1. VNiSi (space group No. 216): SevenNet-0 (machine-learned potential) lowest zone-center optical phonon frequency (negative if imaginary) 223.1 cm⁻¹
2. Zn$_{2}$SnGeO$_{6}$ (space group No. 146): SevenNet-l3i5 (machine-learned potential) lowest zone-center optical phonon frequency (negative if imaginary) 107.9 cm⁻¹
3. SnGeO$_{4}$ (space group No. 14): GGA-PBE lowest zone-center optical phonon frequency (negative if imaginary) 128.2 cm⁻¹
4. Li$_{3}$In$_{2}$CoO$_{6}$ (space group No. 12): PET-OMAD-S (machine-learned potential) lowest zone-center optical phonon frequency (negative if imaginary) 102.7 cm⁻¹
5. InGa$_{5}$Sb$_{2}$As$_{4}$ (space group No. 6): PET-OMAD-S (machine-learned potential) lowest zone-center optical phonon frequency (negative if imaginary) 34.23 cm⁻¹
6. HfW2NbC4 (space group Pmm2): MACE-MPA-0 (machine-learned potential) lowest zone-center optical phonon frequency (negative if imaginary) 109.4 cm⁻¹
7. HfTiN2 (space group P3m1): MACE-MPA-0 (machine-learned potential) lowest zone-center optical phonon frequency (negative if imaginary) 66.35 cm⁻¹
8. wurtzite InAs (space group P63mc), -2.4% biaxial strain in the (11-20) plane: SevenNet-l3i5 (machine-learned potential) lowest zone-center optical phonon frequency (negative if imaginary) 47.11 cm⁻¹
9. CaLi$_{5}$ (space group No. 191): SevenNet-0 (machine-learned potential) lowest zone-center optical phonon frequency (negative if imaginary) 90.20 cm⁻¹
10. InGa3As2Sb2 (space group Amm2): GGA-PBE lowest zone-center optical phonon frequency (negative if imaginary) 35.40 cm⁻¹
11. Hf$_{3}$Zr$_{2}$CN$_{4}$ (space group No. 160): MACE-MPA-0 (machine-learned potential) lowest zone-center optical phonon frequency (negative if imaginary) 72.76 cm⁻¹
12. Ge$_{3}$Si$_{3}$N$_{8}$ (space group No. 5): PET-OMAD-S (machine-learned potential) lowest zone-center optical phonon frequency (negative if imaginary) 176.9 cm⁻¹